First-principles data

- Ti2SnO6 (P-31m): DFT (r2SCAN) rigidity modulus 119 GPa, Young's modulus 303 GPa
- KRu₂P₂ (I4/mmm, #139): DFT (r2SCAN) rigidity modulus 35 GPa, Young's modulus 86 GPa
- Mg₃CoCr₈F₄₈ (P1̄, #2): r2SCAN+U+rVV10 rigidity modulus 20 GPa, Young's modulus 47 GPa
- Sc₅SbSe₅ (C2/m, #12): DFT (r2SCAN) rigidity modulus 46 GPa, Young's modulus 113 GPa
- WMn3B4 (Pm): DFT (r2SCAN) rigidity modulus 188 GPa, Young's modulus 453 GPa
- CaTi₃O (Cmcm, #63): DFT (r2SCAN) rigidity modulus 42 GPa, Young's modulus 105 GPa
- Mo₂RhB₂ (Pnnm, #58): DFT (r2SCAN) rigidity modulus 156 GPa, Young's modulus 401 GPa
- Lu17MnAl6O36 (P1): DFT (r2SCAN) rigidity modulus 78 GPa, Young's modulus 202 GPa
- ScZr₂Ni (Cmcm, #63): DFT (r2SCAN) rigidity modulus 37 GPa, Young's modulus 98 GPa
- Cu₁₆Fe₇ScSn₈Se₃₂ (I4̄2m, #121): DFT (r2SCAN) rigidity modulus 22 GPa, Young's modulus 60 GPa
- W₂O₃(PO₄)₂ (Pnma, #62): DFT (r2SCAN) rigidity modulus 41 GPa, Young's modulus 95 GPa
- pyrochlore La2Ti2O7 (Fd-3m): DFT (r2SCAN) rigidity modulus 94 GPa, Young's modulus 243 GPa
- Ag2CdSiSe3S (Pc): r2SCAN+rVV10 rigidity modulus 13 GPa, Young's modulus 36 GPa
- Cs₆Ge₂O₇ (P2₁/c, #14): DFT (r2SCAN) rigidity modulus 15 GPa, Young's modulus 38 GPa
- Cs₃Au₃Bi₂ (R3̄m, #166): r2SCAN+rVV10 rigidity modulus 7 GPa, Young's modulus 19 GPa
- Ti₂CSe (P6₃/mmc, #194): DFT (r2SCAN) rigidity modulus 125 GPa, Young's modulus 302 GPa
- Y₆MoO₁₂ (R3̄, #148): r2SCAN+rVV10 rigidity modulus 73 GPa, Young's modulus 190 GPa
- Sr2La8Si5CO26 (P1): DFT (r2SCAN) rigidity modulus 56 GPa, Young's modulus 146 GPa
- half-Heusler ZrNiPb: r2SCAN+rVV10 rigidity modulus 72 GPa, Young's modulus 183 GPa
- Ba₁₂CaAu₇ (R3̄, #148): DFT (r2SCAN) rigidity modulus 8 GPa, Young's modulus 20 GPa
- Nb5Ni4P4 (I4/m): DFT (r2SCAN) rigidity modulus 119 GPa, Young's modulus 303 GPa
- Y3MgO (Pm-3m): DFT (r2SCAN) rigidity modulus 53 GPa, Young's modulus 128 GPa
- Zr5In2C3 (R-3m): DFT (r2SCAN) rigidity modulus 98 GPa, Young's modulus 238 GPa
- Ag₂HgGeTe₂S₂ (P1, #1): DFT (r2SCAN) rigidity modulus 14 GPa, Young's modulus 38 GPa
- TiPt12In3 (Im-3m): DFT (r2SCAN) rigidity modulus 77 GPa, Young's modulus 208 GPa
- double perovskite Ba2ScTaO6 (Fm-3m): r2SCAN+rVV10 rigidity modulus 106 GPa, Young's modulus 263 GPa
- Sc4SeS2 (R-3m): DFT (r2SCAN) rigidity modulus 47 GPa, Young's modulus 120 GPa
- Ag8In7RhTe8Se8 (C2): r2SCAN+rVV10 rigidity modulus 12 GPa, Young's modulus 34 GPa
- HgZn₂Se₃ (Imm2, #44): DFT (r2SCAN) rigidity modulus 23 GPa, Young's modulus 62 GPa
- B2 LaMg (Pm3̄m, #221): DFT (r2SCAN) rigidity modulus 21 GPa, Young's modulus 52 GPa
- Pb₂Ti₃O₈ (C2/m, #12): r2SCAN+U rigidity modulus 38 GPa, Young's modulus 98 GPa
- ThMg₁₅ (P6̄m2, #187): DFT (r2SCAN) rigidity modulus 16 GPa, Young's modulus 42 GPa